Calculated properties

orthorhombic Tl<sub>2</sub>PO<sub>3</sub> (space group Pbca, #61)
functional: r2SCAN meta-GGA
mean atoms-in-molecules (AIM) basin volume for Tl: 29.3 Å³
mean atoms-in-molecules (AIM) basin volume for P: 5.5 Å³
mean atoms-in-molecules (AIM) basin volume for O: 16.2 Å³

rhombohedral SrMg<sub>3</sub> (space group R-3m, #166)
functional: r2SCAN meta-GGA
mean atoms-in-molecules (AIM) basin volume for Sr: 24.4 Å³
mean atoms-in-molecules (AIM) basin volume for Mg: 31.4 Å³

monoclinic CaLa<sub>2</sub>YTe<sub>4</sub> (space group P2/m, #10)
functional: r2SCAN+rVV10
mean atoms-in-molecules (AIM) basin volume for Ca: 14.3 Å³
mean atoms-in-molecules (AIM) basin volume for La: 25.0 Å³
mean atoms-in-molecules (AIM) basin volume for Y: 17.5 Å³
mean atoms-in-molecules (AIM) basin volume for Te: 43.3 Å³

cubic Fr<sub>2</sub>LiSbBr<sub>6</sub> (space group Fm-3m, #225)
functional: r2SCAN+rVV10
mean atoms-in-molecules (AIM) basin volume for Fr: 42.4 Å³
mean atoms-in-molecules (AIM) basin volume for Li: 4.0 Å³
mean atoms-in-molecules (AIM) basin volume for Sb: 19.7 Å³
mean atoms-in-molecules (AIM) basin volume for Br: 38.1 Å³

cubic ScRh<sub>2</sub>Ga (space group Fm-3m, #225)
functional: r2SCAN meta-GGA
mean atoms-in-molecules (AIM) basin volume for Sc: 9.3 Å³
mean atoms-in-molecules (AIM) basin volume for Rh: 18.5 Å³
mean atoms-in-molecules (AIM) basin volume for Ga: 12.8 Å³

tetragonal ScTaRu<sub>2</sub> (space group P4/mmm, #123)
functional: r2SCAN meta-GGA
mean atoms-in-molecules (AIM) basin volume for Sc: 9.9 Å³
mean atoms-in-molecules (AIM) basin volume for Ta: 13.2 Å³
mean atoms-in-molecules (AIM) basin volume for Ru: 20.5 Å³

CaMg4In2 (space group P42/mnm)
functional: r2SCAN meta-GGA
mean atoms-in-molecules (AIM) basin volume for Ca: 17.1 Å³
mean atoms-in-molecules (AIM) basin volume for Mg: 11.3 Å³
mean atoms-in-molecules (AIM) basin volume for In: 56.8 Å³

orthorhombic SrAuIn<sub>4</sub> (space group Pmma, #51)
functional: r2SCAN meta-GGA
mean atoms-in-molecules (AIM) basin volume for Sr: 20.8 Å³
mean atoms-in-molecules (AIM) basin volume for Au: 27.7 Å³
mean atoms-in-molecules (AIM) basin volume for In: 27.3 Å³

tetragonal ScPaV<sub>2</sub>O<sub>8</sub> (space group I-4, #82)
functional: r2SCAN meta-GGA
mean atoms-in-molecules (AIM) basin volume for Sc: 8.4 Å³
mean atoms-in-molecules (AIM) basin volume for Pa: 14.4 Å³
mean atoms-in-molecules (AIM) basin volume for V: 7.6 Å³
mean atoms-in-molecules (AIM) basin volume for O: 12.0 Å³

tetragonal ScNb<sub>2</sub>Ge<sub>2</sub> (space group P4/mbm, #127)
functional: r2SCAN meta-GGA
mean atoms-in-molecules (AIM) basin volume for Sc: 11.2 Å³
mean atoms-in-molecules (AIM) basin volume for Nb: 17.8 Å³
mean atoms-in-molecules (AIM) basin volume for Ge: 19.9 Å³

tetragonal Sn<sub>5</sub>TeSe<sub>4</sub> (space group I4, #79)
functional: r2SCAN+rVV10
mean atoms-in-molecules (AIM) basin volume for Sn: 24.6 Å³
mean atoms-in-molecules (AIM) basin volume for Te: 36.1 Å³
mean atoms-in-molecules (AIM) basin volume for Se: 30.9 Å³

trigonal RbTlNpBr<sub>6</sub> (space group P-31c, #163)
functional: r2SCAN+U
mean atoms-in-molecules (AIM) basin volume for Rb: 29.8 Å³
mean atoms-in-molecules (AIM) basin volume for Tl: 34.9 Å³
mean atoms-in-molecules (AIM) basin volume for Np: 19.6 Å³
mean atoms-in-molecules (AIM) basin volume for Br: 42.7 Å³

rhombohedral Ce<sub>4</sub>ZrO<sub>10</sub> (space group R-3m, #166)
functional: r2SCAN meta-GGA
mean atoms-in-molecules (AIM) basin volume for Ce: 14.8 Å³
mean atoms-in-molecules (AIM) basin volume for Zr: 10.2 Å³
mean atoms-in-molecules (AIM) basin volume for O: 12.4 Å³

orthorhombic Cs (space group Cmcm, #63)
functional: r2SCAN meta-GGA
mean atoms-in-molecules (AIM) basin volume for Cs: 124.5 Å³

hexagonal YRh<sub>5</sub> (space group P6/mmm, #191)
functional: r2SCAN meta-GGA
mean atoms-in-molecules (AIM) basin volume for Y: 14.8 Å³
mean atoms-in-molecules (AIM) basin volume for Rh: 17.0 Å³

Nb4Ir5Zn (space group P4/mmm)
functional: r2SCAN meta-GGA
mean atoms-in-molecules (AIM) basin volume for Nb: 12.5 Å³
mean atoms-in-molecules (AIM) basin volume for Ir: 18.8 Å³
mean atoms-in-molecules (AIM) basin volume for Zn: 10.0 Å³